Crystal, Space group, Functional, Remark, Result
O₁₁Te₄Y₂, C2/c, DFT-r2SCAN, -, elastic constant (C11) 161 GPa; elastic constant (C12) 34.7 GPa; elastic constant (C13) 43.1 GPa; elastic constant (C22) 125 GPa; elastic constant (C23) 44.1 GPa; elastic constant (C33) 78.8 GPa
Bi₂Er₆Mn, P-62m, r2SCAN+rVV10, 4f moments left out, log moment slope with log volume 0.72; hydrostatic bulk modulus 60.0 GPa
Zn2CoTeO6, C2/c, r2SCAN+U, -, largest spin moment within a sphere 2.60 μB
As₂CdO₇Sr, P-1, DFT-r2SCAN, -, mean Bader charge (Sr) 1.70 e; mean Bader charge (Cd) 1.41 e; mean Bader charge (As) 2.81 e; mean Bader charge (O) -1.25 e
Hf10CuSb5, I422, DFT-r2SCAN, -, mean Bader charge (Hf) 0.97 e; mean Bader charge (Cu) -1.33 e; mean Bader charge (Sb) -1.68 e
F₆GaNb, R-3, DFT-r2SCAN, -, shear modulus 3.4 GPa; Young's modulus 9.1 GPa; Poisson ratio 0.33; density 3.27 g/cm³; hydrostatic bulk modulus 8.2 GPa; universal anisotropy index 9.2
La2SiO5, C2/c, DFT-r2SCAN, -, "electrons per atom (filled shells, O 2p) 4.9; band centre from the valence band top (filled shells, O 2p) -1.73 eV"
AlAuY₂, Amm2, DFT-r2SCAN, -, mean Bader charge (Y) 1.60 e; mean Bader charge (Au) -2.35 e; mean Bader charge (Al) -0.86 e
B₃Rh₇Zn₅, Pmma, DFT-r2SCAN, -, resistivity times mean free path along worst axis 56.9 ×10⁻¹⁶ Ω m²
UI2F, R3m, r2SCAN+rVV10, -, "electrons per atom (filled shells, F 2p) 5.4; band centre from the valence band top (filled shells, F 2p) -7.35 eV"
InLa₂Zn₂, Cmmm, DFT-r2SCAN, -, interband ε2 (0.5 eV) 58; interband ε2 (0.75 eV) 39; interband ε2 (1 eV) 26; interband ε2 (1.25 eV) 24; interband ε2 (1.5 eV) 21; interband ε2 (2 eV) 20
Cl₈Ga₂Mg, C2/c, r2SCAN+rVV10, -, mean Bader charge (Mg) 1.74 e; mean Bader charge (Ga) 1.65 e; mean Bader charge (Cl) -0.63 e
CeCl₈KRb₂, P-1, r2SCAN+rVV10, -, volume 30.5 Å³ per atom
Ga₂Mn₃Zn, P4/mmm, DFT-r2SCAN, -, magnetisation 0.48 T; spin polarisation at Fermi level -9 %
CsCu₃Lu₂Se₅, Cmcm, DFT-r2SCAN, -, mean Bader charge (Cs) 0.78 e; mean Bader charge (Lu) 1.90 e; mean Bader charge (Cu) 0.37 e; mean Bader charge (Se) -1.14 e
MgO₅SiSn, C2/c, DFT-r2SCAN, -, energy above hull 89 meV/atom; cohesive energy 5.51 eV/atom; density 4.58 g/cm³; formation energy with spin-orbit coupling -2.527 eV/atom
Sr3YNi2O8, Amm2, r2SCAN+U, -, formation energy -2.43 eV per atom
Hf2ZrTaN4, P2/m, DFT-r2SCAN, -, resistivity times mean free path along worst axis 9.57 ×10⁻¹⁶ Ω m²
CeK₂Pa₂Se₆, C2/m, r2SCAN+rVV10, -, "sizes of spin moments (with spin-orbit coupling, Ce) 1.10 μB; sizes of spin moments (with spin-orbit coupling, Pa) 1.09 μB; net spin moment (with spin-orbit coupling) 3.83 μB per formula unit"
Ga₂InMoO₆, C2/c, r2SCAN+U, -, energy above hull 17 meV/atom; density 6.10 g/cm³
AgBr₅CdTl₂, Cmc2₁, r2SCAN+rVV10, -, "electrons per atom (filled shells, Tl 6s) 2.0; band centre from the valence band top (filled shells, Tl 6s) -3.74 eV; electrons per atom (filled shells, Tl 6p) 0.9; electrons per atom (filled shells, Ag 4d) 9.9; band centre from the valence band top (filled shells, Ag 4d) -2.21 eV; electrons per atom (filled shells, Cd 4d) 10"
As₄HfNi₄TiZr, Pm, DFT-r2SCAN, -, mean Bader basin volume (Hf) 13.3 Å³; mean Bader basin volume (Zr) 13.4 Å³; mean Bader basin volume (Ti) 10.2 Å³; mean Bader basin volume (Ni) 12.8 Å³; mean Bader basin volume (As) 20.3 Å³
Mg2In5, I4/mmm, DFT-r2SCAN, -, volume 25.3 Å³ per atom
Au₄Cu₃Zn₂, C2/m, DFT-r2SCAN, -, elastic constant (C11) 190 GPa; elastic constant (C12) 136 GPa; elastic constant (C13) 114 GPa; elastic constant (C22) 185 GPa; elastic constant (C23) 135 GPa; elastic constant (C33) 197 GPa
Ag₃CaPd, P2₁/m, DFT-r2SCAN, -, colour CIELAB (L*) 81; colour CIELAB (a*) 5; colour CIELAB (b*) 9; colour CIELAB (C*) 10
MgZnTe2, I-42d, r2SCAN+rVV10, -, electron mass (in the ab plane) 0.17 m_e; electron mass (along c) 0.17 m_e
InIrO4, P2/c, DFT-r2SCAN, -, largest spin moment within a sphere 0.70 μB
Ga₅V₂, P4/mbm, DFT-r2SCAN, -, plasma frequency 1.64 eV; rms Fermi velocity 2.85 ×10⁵ m/s; resistivity times mean free path 57.9 ×10⁻¹⁶ Ω m²; lowest plasma frequency 1.16 eV; highest plasma frequency 1.83 eV; resistivity times mean free path along best axis 48.6 ×10⁻¹⁶ Ω m²
HoLiO₈W₂, P2/c, DFT-r2SCAN, 4f levels left out, computed least direct gap 4.17 eV; computed band gap with spin-orbit coupling 3.99 eV; computed least direct gap with spin-orbit coupling 4.13 eV
ordered CaZr₀.₂₅Ti₀.₇₅GeO₅, P-1, r2SCAN shifted to the HSE06 gap, -, refractive index at long wavelengths 1.95; electronic permittivity 3.79; refractive index at 589 nm 1.99; birefringence at long wavelengths 0.136; birefringence at 589 nm 0.157; Abbe number 30
C₁₈H₁₄BrNO₂, P-1, r2SCAN+rVV10 shifted to the HSE06 gap, -, refractive index at 589 nm (at 27° from a) 1.56; refractive index at 589 nm (at 48° from c) 2.08; refractive index at 589 nm (at 42° from c) 2.50
Mg5ZrZn6, Cmmm, DFT-r2SCAN, -, resistivity times mean free path along worst axis 19.6 ×10⁻¹⁶ Ω m²